Calculated properties

Crystal & Space group & Case & Functional & Result \\
\hline
Cu & Fm-3m, cubic & foreign W atom on the (111) crystal face, substitutional W in the topmost Cu layer at the base of a close-packed step (type B, triangular microfacet), W–W spacing 7.6 Å along the step, unreconstructed vicinal (332) with 11.7 Å terraces & DFT (PBEsol) & height relative to the unrelaxed step edge -2.02 angstrom; in-plane offset Δx from the unrelaxed step edge in the step-down direction 0.79 angstrom; d_min(W-Cu) 2.51 angstrom \\
Ru & P6_3/mmc, hexagonal & foreign Cu atom on the (0001) crystal face, copper replacing a surface-layer ruthenium atom at the foot of a close-packed B step with a triangular microfacet, one solute per 8.1 Å of step, on unreconstructed vicinal (01-19) with terraces of mean width 10.5 Å separated by alternating A and B steps & DFT (PBEsol) & height relative to the unrelaxed step edge -2.10 angstrom; in-plane offset Δx from the unrelaxed step edge in the step-down direction 0.83 angstrom; d_min(Cu-Ru) 2.58 angstrom \\